{"compound": "sphalerite zinc selenide", "system": "interstitial iron atom (Fe(i)), charge state +1, 3 unpaired electrons, free-carrier scattering neglected, defect concentration 1 × 10²⁰ cm⁻³", "method": "HSE06 (partly with r²SCAN force constants) + T-matrix and Boltzmann transport", "remark": "the same calculation in r2SCAN missed its lab check on dopants that give free carriers; the defect's scattering is probably a little low; leaves out scattering by the defect's spin or reorientation", "mean defect-induced phonon scattering rate at 0.5 THz [ns⁻¹]": 0.056, "mean defect-induced phonon scattering rate at 1 THz [ns⁻¹]": 1.6, "mean defect-induced phonon scattering rate at 1.5 THz [ns⁻¹]": 22, "mean defect-induced phonon scattering rate at 2 THz [ns⁻¹]": 44, "mean defect-induced phonon scattering rate at 3 THz [ns⁻¹]": 44}
{"compound": "rutile tin dioxide", "system": "interstitial magnesium atom (Mg(i)), 1×10²⁰ cm⁻³ of defects in the +2 charge state, neglecting phonon-carrier scattering", "method": "r²SCAN + T-matrix and Boltzmann transport", "remark": "this method missed its lab check on dopants that give free carriers; the defect's scattering is probably a little low", "mean defect-induced phonon scattering rate at 1.5 THz [ns⁻¹]": 2.3, "mean defect-induced phonon scattering rate at 2 THz [ns⁻¹]": 8.9, "mean defect-induced phonon scattering rate at 3 THz [ns⁻¹]": 81, "mean defect-induced phonon scattering rate at 4 THz [ns⁻¹]": 94, "mean defect-induced phonon scattering rate at 6 THz [ns⁻¹]": 110, "mean defect-induced phonon scattering rate at 8 THz [ns⁻¹]": 130}
{"compound": "sapphire (alumina)", "system": "aluminum-site hafnium (Hf(Al)), 1×10²⁰ cm⁻³ of defects in the -1 charge state, neglecting phonon-carrier scattering", "method": "HSE06 (partly with r²SCAN force constants) + T-matrix and Boltzmann transport", "remark": "the same calculation in r2SCAN missed its lab check on dopants that give free carriers; the defect's scattering is probably a little low", "mean defect-induced phonon scattering rate at 2 THz [ns⁻¹]": 7.2, "mean defect-induced phonon scattering rate at 3 THz [ns⁻¹]": 160, "mean defect-induced phonon scattering rate at 4 THz [ns⁻¹]": 490, "mean defect-induced phonon scattering rate at 6 THz [ns⁻¹]": 180, "mean defect-induced phonon scattering rate at 8 THz [ns⁻¹]": 200, "mean defect-induced phonon scattering rate at 12 THz [ns⁻¹]": 210}
{"compound": "zinc-blende gallium arsenide", "space_group": "#216", "system": "interstitial phosphorus atom (P(i)), 1×10²⁰ cm⁻³ of defects in the -1 charge state, neglecting phonon-carrier scattering", "method": "HSE06 (partly with r²SCAN force constants) + T-matrix and Boltzmann transport", "remark": "the same calculation in r2SCAN missed its lab check on dopants that give free carriers; the defect's scattering is probably a little low; from a small supercell, whose images affect the defect strongly", "mean defect-induced phonon scattering rate at 0.5 THz [ns⁻¹]": 0.15, "mean defect-induced phonon scattering rate at 1 THz [ns⁻¹]": 3.9, "mean defect-induced phonon scattering rate at 1.5 THz [ns⁻¹]": 63, "mean defect-induced phonon scattering rate at 2 THz [ns⁻¹]": 98, "mean defect-induced phonon scattering rate at 3 THz [ns⁻¹]": 63, "mean defect-induced phonon scattering rate at 4 THz [ns⁻¹]": 41}
{"compound": "alpha-gallium oxide", "space_group": "#167", "system": "interstitial fluorine atom (F(i)), 1×10²⁰ cm⁻³ of defects in the -1 charge state, neglecting phonon-carrier scattering", "method": "PBEsol (partly with r²SCAN force constants) + T-matrix and Boltzmann transport", "remark": "the same calculation in r2SCAN missed its lab check on dopants that give free carriers; the defect's scattering is probably a little low", "mean defect-induced phonon scattering rate at 1.5 THz [ns⁻¹]": 0.74, "mean defect-induced phonon scattering rate at 2 THz [ns⁻¹]": 2.4, "mean defect-induced phonon scattering rate at 3 THz [ns⁻¹]": 22, "mean defect-induced phonon scattering rate at 4 THz [ns⁻¹]": 64, "mean defect-induced phonon scattering rate at 6 THz [ns⁻¹]": 79, "mean defect-induced phonon scattering rate at 8 THz [ns⁻¹]": 100}
{"compound": "indium gallium zinc oxide", "space_group": "#160", "system": "gallium-site lithium (Li(Ga)), ordered model, q = -2, n_def = 1×10²⁰ cm⁻³, without phonon-carrier scattering", "method": "HSE06 (partly with r²SCAN force constants) + T-matrix and Boltzmann transport", "remark": "the same calculation in r2SCAN missed its lab check on dopants that give free carriers; the defect's scattering is probably a little low; the real, disordered material conducts heat much less well", "mean defect-induced phonon scattering rate at 0.5 THz [ns⁻¹]": 0.042}
{"compound": "wurtzite ZnO", "space_group": "P63mc", "system": "interstitial C, charge +1, 1 unpaired electron, no free-carrier scattering, 1e20 defects/cm³", "method": "HSE06 (partly with r²SCAN force constants) + T-matrix and Boltzmann transport", "remark": "the same calculation in r2SCAN missed its lab check on dopants that give free carriers; the defect's scattering is probably a little low; leaves out scattering by the defect's spin or reorientation; from a small supercell, whose images affect the defect strongly; the longest shear waves are probably too slow; rough, as an atom is too loosely held to be harmonic", "mean defect-induced phonon scattering rate at 0.5 THz [ns⁻¹]": 0.071, "mean defect-induced phonon scattering rate at 1 THz [ns⁻¹]": 0.80}
{"compound": "3C-silicon carbide", "system": "carbon-site titanium (Ti(C)), 1×10²⁰ defects per cm³, +1 charge state, spin 1/2, Ti relaxed to an interstitial-like position next to its vacated site, excluding scattering by free carriers", "method": "r²SCAN + T-matrix and Boltzmann transport", "remark": "this method missed its lab check on dopants that give free carriers; the defect's scattering is probably a little low; leaves out scattering by the defect's spin or reorientation", "mean defect-induced phonon scattering rate at 2 THz [ns⁻¹]": 0.56, "mean defect-induced phonon scattering rate at 3 THz [ns⁻¹]": 4.0, "mean defect-induced phonon scattering rate at 4 THz [ns⁻¹]": 28, "mean defect-induced phonon scattering rate at 6 THz [ns⁻¹]": 260, "mean defect-induced phonon scattering rate at 8 THz [ns⁻¹]": 250, "mean defect-induced phonon scattering rate at 12 THz [ns⁻¹]": 180}
{"compound": "baddeleyite-type hafnium oxide", "system": "oxygen-site nitrogen (N(O)), threefold O site, charge +4, 1 unpaired electron, N relaxed off the site like an interstitial beside a vacancy, no free-carrier scattering, 1×10²⁰ cm⁻³", "method": "r²SCAN + T-matrix and Boltzmann transport", "remark": "this method missed its lab check on dopants that give free carriers; the defect's scattering is probably a little low; leaves out scattering by the defect's spin or reorientation; the host's anharmonic force constants fit less well than usual", "mean defect-induced phonon scattering rate at 1.5 THz [ns⁻¹]": 10, "mean defect-induced phonon scattering rate at 2 THz [ns⁻¹]": 34, "mean defect-induced phonon scattering rate at 3 THz [ns⁻¹]": 98, "mean defect-induced phonon scattering rate at 4 THz [ns⁻¹]": 130, "mean defect-induced phonon scattering rate at 6 THz [ns⁻¹]": 170, "mean defect-induced phonon scattering rate at 8 THz [ns⁻¹]": 180}
{"compound": "zinc-blende gallium antimonide", "space_group": "#216", "system": "gallium-site copper (Cu(Ga)), 1×10²⁰ cm⁻³ of defects in the -2 charge state, neglecting phonon-carrier scattering", "method": "PBEsol (partly with r²SCAN force constants) + T-matrix and Boltzmann transport", "remark": "the same calculation in r2SCAN missed its lab check on dopants that give free carriers; the defect's scattering is probably a little low; the host's gap nearly or wholly closes in this functional", "mean defect-induced phonon scattering rate at 0.5 THz [ns⁻¹]": 0.039, "mean defect-induced phonon scattering rate at 1 THz [ns⁻¹]": 1.2, "mean defect-induced phonon scattering rate at 1.5 THz [ns⁻¹]": 10, "mean defect-induced phonon scattering rate at 2 THz [ns⁻¹]": 9.8, "mean defect-induced phonon scattering rate at 3 THz [ns⁻¹]": 1.5}